Simulation summary

At the r²SCAN+rVV10 with HSE06 band edges level, interstitial tantalum ($\mathrm{Ta_{i}}$) in cubic GaSb (dopant-favourable growth limit, μ_Ta − μ_Ta(elemental) = -0.41 eV) (remark: an unsure finite-size correction; a lower state may be missing; the defect may not keep this charge in a larger cell; not checked against measurements) shows a formation energy at the VBM for charge state +3 of 3.55 eV.
At the r²SCAN with HSE06 band edges level, substitutional sulfur on the carbon site ($\mathrm{S_{C}}$) in 3C-SiC (optimal growth conditions for doping, S at -1.14 eV and C at -0.59 eV on a chemical-potential scale where the pure elements are 0) (remark: not converged with the cell's size; not checked against measurements) shows a formation energy at the VBM for charge state +2 of -0.83 eV, a formation energy at the VBM for charge state +1 of 1.18 eV and a defect formation energy at mid-gap of 1.40 eV.
According to r²SCAN+rVV10 with HSE06 band edges, interstitial chlorine ($\mathrm{Cl_{i}}$) in zinc-blende InP (dopant-favourable growth limit, μ_Cl − μ_Cl(elemental) = -1.71 eV) (remark: a lower state may be missing; not checked against measurements) has a formation energy at the VBM for charge state +1 of 2.00 eV, a formation energy at the VBM for charge state -1 of 4.03 eV and a defect formation energy at mid-gap of 2.70 eV.
At the r²SCAN with HSE06 band edges + a polaron self-interaction correction level, Cl on O's site in ferroelectric LiNbO3 [R3c] (in the growth that favours it most, with chemical potentials relative to the elements of -2.13 eV for Cl and -3.56 eV for O) (remark: not converged with the cell's size; not checked against measurements) shows a formation energy at the VBM for charge state 0 of 2.16 eV.
According to DFT-HSE06, Ge on Ca's site in CaF2 [Fm-3m] (with the pure elements as reservoirs) (remark: not checked against measurements) has a formation energy at the VBM for charge state -3 of 31.19 eV and a formation energy at the VBM for charge state -4 of 40.31 eV.
According to r²SCAN with HSE06 band edges, interstitial hydrogen ($\mathrm{H_{i}}$) in Si$_2$CN$_4$ [Aea2, No. 41] (dopant-favourable growth limit, μ_H − μ_H(elemental) = -0.71 eV) (remark: a lower state may be missing; not checked against measurements) has a formation energy at the VBM for charge state +1 of -0.95 eV, a formation energy at the VBM for charge state -1 of 4.61 eV and a defect formation energy at mid-gap of 1.72 eV.
According to r²SCAN with HSE06 band edges, substitutional rhodium on the zirconium site ($\mathrm{Rh_{Zr}}$) in ZrO$_2$ [Pca2$_1$, No. 29] (optimal growth conditions for doping, Rh at -0.32 eV and Zr at -8.63 eV on a chemical-potential scale where the pure elements are 0) (remark: not checked against measurements) has a formation energy at the VBM for charge state +3 of -0.68 eV, a formation energy at the VBM for charge state +2 of -0.54 eV, a formation energy at the VBM for charge state +1 of 0.25 eV, a formation energy at the VBM for charge state 0 of 1.65 eV, a formation energy at the VBM for charge state -1 of 3.76 eV and a formation energy at the VBM for charge state -2 of 7.36 eV.
According to r²SCAN+rVV10 with HSE06 band edges, interstitial hydrogen ($\mathrm{H_{i}}$) in gamma-InSe [R3m, No. 160] (dopant-favourable growth limit, μ_H − μ_H(elemental) = -0.71 eV) (remark: a lower state may be missing; not checked against measurements) has a formation energy at the VBM for charge state +1 of 1.07 eV, a formation energy at the VBM for charge state 0 of 2.19 eV, a formation energy at the VBM for charge state -1 of 2.55 eV and a defect formation energy at mid-gap of 1.65 eV.
At the r²SCAN+rVV10 with HSE06 band edges level, substitutional gallium on the germanium site ($\mathrm{Ga_{Ge}}$) in orthorhombic GeSe (optimal growth conditions for doping, Ga at -1.06 eV and Ge at 0 eV on a chemical-potential scale where the pure elements are 0) (remark: not checked against measurements) shows a formation energy at the VBM for charge state +1 of 0.83 eV, a formation energy at the VBM for charge state 0 of 1.14 eV, a formation energy at the VBM for charge state -1 of 1.59 eV and a defect formation energy at mid-gap of 0.91 eV.
At the DFT-HSE06 level, substitutional arsenic on the oxygen site ($\mathrm{As_{O}}$) in macedonite (PbTiO$_3$) (Wyckoff 1b, 1 × Ti at ⟨d⟩ = 1.76 Å, all Δμ = 0 relative to the elements) (remark: an unsure finite-size correction; not checked against measurements) shows a formation energy at the VBM for charge state +5 of -0.90 eV.
At the r²SCAN+rVV10 with HSE06 band edges level, Cu on Al's site in In3AlAs4 [P-43m] (an ordered alloy, in the growth that favours it most, with chemical potentials relative to the elements of 0 eV for Cu and -1.22 eV for Al) (remark: not checked against measurements) shows a formation energy at the VBM for charge state 0 of 1.50 eV, a formation energy at the VBM for charge state -1 of 1.72 eV, a formation energy at the VBM for charge state -2 of 2.43 eV and a defect formation energy at mid-gap of 1.20 eV.
At the r²SCAN with HSE06 band edges level, substitutional titanium on the indium site ($\mathrm{Ti_{In}}$) in ZnInGaO$_4$ [R3m, No. 160] (optimal growth conditions for doping, Ti at -3.92 eV and In at -0.02 eV on a chemical-potential scale where the pure elements are 0) (remark: not checked against measurements) shows a formation energy at the VBM for charge state +1 of -2.22 eV and a defect formation energy at mid-gap of -0.71 eV.
At the r²SCAN with HSE06 band edges + a hydrogenic model with r²SCAN's band mass level, substitutional hydrogen on the oxygen site ($\mathrm{H_{O}}$) in α-Ga$_2$O$_3$ [R$\bar{3}$c, No. 167] (optimal growth conditions for doping, H at -0.71 eV and O at -3.34 eV on a chemical-potential scale where the pure elements are 0) (remark: not checked against measurements) shows a formation energy at the VBM for charge state 0 of 2.84 eV.
At the r²SCAN with HSE06 band edges level, substitutional erbium on the silicon site ($\mathrm{Er_{Si}}$) in zinc-blende GeSi (Δμ_Er = 0 eV, Δμ_Si = 0 eV, relative to the elemental phases) (remark: the guest's 4f shell is frozen; not checked against measurements) shows a formation energy at the VBM for charge state -1 of 2.32 eV and a defect formation energy at mid-gap of 1.77 eV.
At the DFT-HSE06 level, interstitial tantalum ($\mathrm{Ta_{i}}$) in HfZrO$_4$ [Cmmm, No. 65] (chemical potentials referenced to the elemental phases) (remark: a lower state may be missing; a hybrid suits this metal reservoir poorly; not checked against measurements) shows a formation energy at the VBM for charge state +4 of -10.82 eV, a formation energy at the VBM for charge state +3 of -7.50 eV, a formation energy at the VBM for charge state +1 of 0.71 eV, a formation energy at the VBM for charge state 0 of 5.08 eV, a formation energy at the VBM for charge state -1 of 9.76 eV and a formation energy at the VBM for charge state -2 of 14.75 eV.
According to r²SCAN+rVV10 with HSE06 band edges, substitutional nickel on the tungsten site ($\mathrm{Ni_{W}}$) in tungstenite (WS$_2$) [P6$_3$/mmc, No. 194] (optimal growth conditions for doping, Ni at -0.71 eV and W at -2.04 eV on a chemical-potential scale where the pure elements are 0) (remark: the defect may not keep this charge in a larger cell; not checked against measurements) has a formation energy at the VBM for charge state +2 of 3.82 eV.
According to r²SCAN with HSE06 band edges, a substitutional manganese atom ($\mathrm{Mn_{Ge}}$) in diamond-cubic Ge (optimal growth conditions for doping, Mn at -0.45 eV and Ge at 0 eV on a chemical-potential scale where the pure elements are 0) (remark: an unsure finite-size correction; a lower state may be missing; the defect may not keep this charge in a larger cell; not checked against measurements) has a formation energy at the VBM for charge state +1 of 2.12 eV.
According to r²SCAN with HSE06 band edges, Zr on Mg's site in MgO [Fm-3m] (in the growth that favours it most, with chemical potentials relative to the elements of -0.15 eV for Zr and -0.27 eV for Mg) (remark: not checked against measurements) has a formation energy at the VBM for charge state +2 of -6.98 eV, a formation energy at the VBM for charge state +1 of -2.03 eV, a formation energy at the VBM for charge state 0 of 3.86 eV, a formation energy at the VBM for charge state -1 of 10.61 eV and a defect formation energy at mid-gap of -0.44 eV.
At the r²SCAN with HSE06 band edges level, substitutional hafnium on the aluminum site ($\mathrm{Hf_{Al}}$) in wurtzite AlN (optimal growth conditions for doping, Hf at -2.24 eV and Al at -1.66 eV on a chemical-potential scale where the pure elements are 0) (remark: not checked against measurements) shows a formation energy at the VBM for charge state +1 of -1.64 eV, a formation energy at the VBM for charge state -1 of 9.07 eV, a formation energy at the VBM for charge state -2 of 14.73 eV and a defect formation energy at mid-gap of 1.15 eV.
At the r²SCAN with HSE06 band edges level, substitutional tungsten on the hafnium site ($\mathrm{W_{Hf}}$) in monoclinic HfO$_2$ (optimal growth conditions for doping, W at 0 eV and Hf at -5.11 eV on a chemical-potential scale where the pure elements are 0) (remark: not checked against measurements) shows a formation energy at the VBM for charge state +2 of -5.11 eV, a formation energy at the VBM for charge state +1 of -2.34 eV, a formation energy at the VBM for charge state 0 of 0.98 eV, a formation energy at the VBM for charge state -1 of 6.01 eV, a formation energy at the VBM for charge state -2 of 11.28 eV and a defect formation energy at mid-gap of 0.50 eV.
According to r²SCAN with HSE06 band edges, interstitial silicon ($\mathrm{Si_{i}}$) in alpha-AlF$_3$ [R$\bar{3}$c, No. 167] (dopant-favourable growth limit, μ_Si − μ_Si(elemental) = 0 eV) (remark: a lower state may be missing; not checked against measurements) has a formation energy at the VBM for charge state +1 of 0.96 eV, a formation energy at the VBM for charge state 0 of 7.07 eV, a formation energy at the VBM for charge state -1 of 15.69 eV and a formation energy at the VBM for charge state -2 of 25.24 eV.
At the r²SCAN with HSE06 band edges level, interstitial arsenic ($\mathrm{As_{i}}$) in zinc-blende AlP [F$\bar{4}$3m, No. 216] (dopant-favourable growth limit, μ_As − μ_As(elemental) = 0 eV) (remark: a lower state may be missing; not checked against measurements) shows a formation energy at the VBM for charge state +2 of 2.46 eV, a formation energy at the VBM for charge state +1 of 2.81 eV, a formation energy at the VBM for charge state 0 of 4.11 eV, a formation energy at the VBM for charge state -1 of 5.59 eV and a defect formation energy at mid-gap of 3.95 eV.
According to r²SCAN with HSE06 band edges, interstitial tungsten ($\mathrm{W_{i}}$) in zinc-blende GaAs [F$\bar{4}$3m, No. 216] (dopant-favourable growth limit, μ_W − μ_W(elemental) = 0 eV) (remark: a lower state may be missing; an unsure finite-size correction; not checked against measurements) has a formation energy at the VBM for charge state +4 of 4.74 eV and a formation energy at the VBM for charge state +3 of 3.96 eV.
At the DFT-HSE06 level, substitutional cerium on the molybdenum site ($\mathrm{Ce_{Mo}}$) in 2H-MoS$_2$ (chemical potentials referenced to the elemental phases) (remark: not converged with the cell's size; a lower state may be missing; a hybrid suits this metal reservoir poorly; not checked against measurements) shows a formation energy at the VBM for charge state 0 of 0.59 eV.